sapphire (aluminum oxide), C_{O}–Mg_{Al}, charge 0, spin 1/2, about C1 symmetry, nucleus: Al with 5 O at 1.85 to 1.98 Å and 1 C at 2.05 Å, 2.05 Å from the atom with the most spin | PBEsol on HSE06 geometries | ²⁷Al quadrupolar coupling constant: -5.09 MHz | Voronoi spin population of the atom: 0.033 electrons
Ru₆₀Al₁₅O₂₅ in amorphous form, quenched from the melt, no thermal motion | PBEsol + Kubo-Greenwood (remark: the same calculation in r2SCAN missed its lab check on glasses; its elements have begun to separate, so it may depend on the cell's size; a learned potential made the glass) | electrical resistivity in the T → 0 limit: 189 μΩ-cm
magnesium aluminate spinel (No. 227), Ruᵢ center, under the most favourable growth conditions for the dopant, Δμ_Ru = 0 eV relative to the elemental phase | r2SCAN with HSE06 band edges (remark: a lower state may be missing; not checked against measurements) | defect formation energy at the valence band maximum (q = +2): -0.01 eV | defect formation energy at the valence band maximum (q = +1): 5.10 eV | defect formation energy at the valence band maximum (q = 0): 10.27 eV | defect formation energy at the valence band maximum (q = -1): 15.78 eV | defect formation energy at the valence band maximum (q = -2): 22.41 eV | formation energy for E_F in the middle of the band gap: 7.18 eV
HfO2 (Pca21), F on O's site next to Y on Hf's site, charge -1, spin 1/2, on the O site with 3 Hf at a mean 2.10 Å, about C1 symmetry, nucleus: Hf with 6 O at 2.07 to 2.40 Å and 1 F at 2.16 Å, with the most spin | r2SCAN on HSE06 geometries (remark: this charge is never the stable one; the electron may be partly the host's own) | Voronoi spin population of the atom: 0.265 electrons
perovskite CaTiO3 with 2 Nb for Ti and 1 Ca vacancy in 8 formula units, lowest arrangement found, stress-free, space group P1, pseudocubic axes a ≤ b ≤ c | PBEsol (remark: not checked against measurements; the perovskite cell's tilts and polarity may come from its cation order) | average inter-octahedral bond angle at the shared anions: 153.8 degrees | largest deviation of α, β or γ from 90°: 1.2 degrees
the gas-phase ion-pair formation e⁻ + Co(SiCl3)(CO) → Co(CO)⁺ + SiCl3⁻ + e⁻ | CCSD(T)//ωB97X-D3(BJ) (remark: not checked against measurements) | thermochemical threshold E_th(0 K): 7.02 eV
non-crystalline Ga-Zn oxide of metal composition Ga:Zn = 1:1, O atom (bonded to 2 Ga and 2 Zn at 1.88 to 2.32 Å), sample 5, generated by quenching, no defect introduced | LAK on r2SCAN geometries (remark: such values missed their lab check; a learned potential made the glass; the sign means little, as η is near 1) | nuclear quadrupole coupling constant C_Q of ¹⁷O: 2.54 MHz
amorphous hydrogenated silicon with 10 at.% hydrogen content (simulated as H₁₂Si₁₀₈), reaction Si-H + NH3 → Si-NH2 + H2 of one molecule with one Si-H bond, reacting bond 1.5 Å long, chosen for a low transition-state energy, attacked atom Si bonded to H (1.50 Å) and three Si (2.35, 2.36, 2.38 Å), leaving atom H bonded to 1 Si | rev-vdW-DF2 on r2SCAN+rVV10 geometries (remark: not checked against measurements; a learned potential made the glass; other bonds change too; some cells of the glass have a lower form) | energy of the pre-reaction complex relative to the gas-phase molecule and the bare glass: -1.15 eV
the reaction RhF5* → RhF4* + F* on Si-terminated MnP-type RhSi(011) (axes b < a < c) precovered with 7.6 F per nm², 1.58 nm² cell | harmonic transition-state theory on rev-vdW-DF2 (remark: this method missed its lab check on clean surfaces' barriers; the surface itself rearranges; the layer rearranges into a higher form than its reference, and a lower one may exist; an adsorbed state may be short-lived; the search may have missed a lower arrangement of the layer) | log10(k_1/s⁻¹), forward step, T = 200 °C: 11.8 | log10(k_1/s⁻¹), forward step, T = 300 °C: 12.0 | log10(k_1/s⁻¹), forward step, T = 400 °C: 12.1
W2C (P-31m), Re migration by the vacancy mechanism, on W's site, paired with a vacancy of W, rich limits set by the pure elements or spontaneous vacancies, ignoring other compounds | r²SCAN (remark: this method missed its lab check; diffusion in real samples may be far faster) | Q with thermal equilibrium vacancies (W-rich limit): 3.92 eV | Q with thermal equilibrium vacancies (C-rich limit): 3.88 eV
α-cristobalite SiO2(101) with 4.9 single silanols per nm², band of the bend of CH bonded to two C and Hf (mixed with the C-C stretch of CH bonded to two C and Hf; the 4th highest in wavenumber of 6 such; 4 modes per cell) at the reacting site before the step O-Hf(C5H5)2Cl* + H2O → O-Hf(C5H5)2(OH)* + HCl (earlier: HfCp2Cl2 binds at O-H and loses Cl as HCl), 1.6 nm² cell | PBEsol (remark: not checked against measurements) | IR intensity per cell with the field normal to the surface: 5.9 km/mol
O-adsorbed Ag(100) (θ = 3.0 O/nm², initially adsorbate-free surface), removal of one surface atom as AgO(g), surface area of 1.33 nm² per cell | RPBE//r2SCAN+rVV10 (remark: not checked against measurements; an upper bound) | lowest removal energy found among the sites, with any ligands supplied by the surface: 3.39 eV
Si,Sn-codoped polar orthorhombic HfO₂ (Pca2₁) with 3.12% Si and 3.12% Sn on the cation sites, zero stress, one Hf₃₀SiSnO₆₄ SQS supercell, best unconstrained minimum-energy path found for switching 32 f.u. | r2SCAN+rVV10 (remark: not checked against measurements) | polarization switching barrier: 35.4 meV per formula unit
a-Hf₀.₅Zr₀.₅O₂ on a-SiO₂, O atom (bonded to 3 Zr at 2.06 to 2.13 Å; 3.1 Å from the defect's centre; 5.5 Å into the amorphous Hf0.5Zr0.5O2 from the interface) at interstitial H (charge -2; spin moment 1 μB; 4.5 Å into the amorphous Hf0.5Zr0.5O2 from the interface) in a stack | HSE06 ΔSCF (remark: atoms' shifts narrowly missed their lab check; one small model of the interface; the mean of any spin-split line; includes a wider rearrangement of the stack) | XPS binding-energy shift of O 1s from the same atom's defect-free value: -0.13 eV
O vacancy near the interface of SiO₂ on Si₀.₅Ge₀.₅(001) strained to Si, 2.0 Å into the amorphous SiO2 from interface 1, total charge 0, reaction: Si-Si + HF → Si-F + H-Si | HSE06 (remark: one path at one site in one model; an end point may not be fully relaxed; not checked against measurements) | relative energy of the initial state (zero: separated neutral site and HF gas molecule): 0.00 eV
*CH₃CHC → *CH₂CHC + *H on Ni₂Al₃(101̄1) (Al-terminated) | RPBE//rev-vdW-DF2 (remark: not checked against measurements) | reaction energy E_rxn, non-interacting separate adsorbates: 0.11 eV
initially clean Al(100) surface with F at a coverage of 0.8 × 10¹⁴ cm⁻², recoil ejection of Al from the surface, outward kick perpendicular to the surface on the Al atom (8 Al-Al plus 1 Al-F surface bonds, 1.16 Å below the top atom), 1.27 nm² supercell at 0 K, one trajectory after 4.996 eV recoil | r2SCAN molecular dynamics | out-of-plane kinetic energy of the aluminum atom at 81.45 fs: 1.19 eV | out-of-plane kinetic energy of the aluminum atom at 102.83 fs: 0.75 eV | out-of-plane kinetic energy of the aluminum atom at 125.72 fs: 0.57 eV
hafnium silicate (No. 141), La_{Hf}–P_{Si}, charge -1, spin 1/2, about C1 symmetry, nucleus: P with 4 O at 1.58 to 1.68 Å, part of the defect and with the most spin | r2SCAN on HSE06 geometries (remark: this charge is never the stable one; the isotropic part lacks core polarization) | isotropic component of the phosphorus-31 hyperfine tensor: 2774 MHz | b(³¹P) (A∥ = a + 2b): 134 MHz
amorphous phase of In-Ga-Zn-O with 1:3:6 cation stoichiometry, O atom (bonded to 1 In, 1 Ga and 2 Zn; 3.70 Å from the defect) at an O vacancy (charge 0; the missing O was bonded to 1 Ga and 3 Zn; nearest metals Zn at 1.7 Å, Zn at 1.7 Å, Zn at 1.9 Å, Ga at 2.1 Å and Ga at 3.3 Å) | r²SCAN (remark: such values missed their lab check; a learned potential made the glass) | nuclear quadrupole coupling constant C_Q of ¹⁷O: 3.07 MHz | electric field gradient asymmetry parameter: 0.57
clean AlN(101̄0), surface Al atom (bonded to 3 N, and to Cl of the adsorbate; 0.1 Å below the adsorbate-free surface's top heavy atom) beside reacted SiHCl3 (split into Cl2HSi (on Al and N) and Cl (on Al)), surface coverage 1.08 nm⁻² | HSE06 ΔSCF on r2SCAN+rVV10 geometries (remark: its lab check passed, but had no case like this; other products may be lower) | Al 2p3/2 chemical shift referenced to the substrate's own Al 2p3/2 line: 0.51 eV
oxidation of the In–As bond in the InAs cluster model In(OH)₂(H₂O)-AsH₂ by H₂O₂ in aqueous solution, 1 further explicit water, etchant at 1 mol/L, an alternative to the lowest path found, multistep oxidation | r2SCAN-D4/SMD//B3LYP-D4 (remark: this method missed its lab check; the metal has fewer neighbors than in many solids, so may react far more easily than its film; the metal may hold too few waters; ωB97M-V's barriers on metals are below measured ones) | Gibbs free energy of activation ΔG‡ at 25 °C for the greatest climb from the reactants or any previously reached minimum: 75.3 kJ mol⁻¹
platinum (No. 225), Os substituting for Pt at the (111) coherent twin boundary | RPBE on r2SCAN geometries (remark: not checked against measurements; the reference site may not be converged) | segregation energy at the site closest to the fault plane (negative = bound): -0.026 eV
zero-bias MIM junction of FE Hf₀.₅Zr₀.₅O₂(111) (Pca2_1) with Ru(0001) on both sides, 6 cation planes thick, ordered alloy, hcp Ru strained to fit the film, abrupt single-domain model, polarization counted from cubic fluorite, with Mo in place of all the outermost cations and 1 O added for each outermost cation at its top interface | PBEsol with a finer k-mesh on r2SCAN+rVV10 geometries (remark: not checked against measurements) | E_up − E_down per unit area: -0.63 J m-2
magnesium on the Ru sublattice at the Σ3 (111)[11̄0] symmetric tilt grain boundary in RuAl with the CsCl structure, boundary loaded with 6.49 solute atoms per nm² | LAK + Landauer transport (remark: the same calculation in r2SCAN missed its lab check on pure metals' clean boundaries; the solute changed the boundary's structure; may not be converged) | increase in resistance-area product over the clean boundary: 1.86 fΩ m² | resistance-area product: 3.39 fΩ m² | average electron reflection coefficient: 82.4 % | specific Landauer conductance (per unit area): 0.2434 ×10¹⁵ S/m²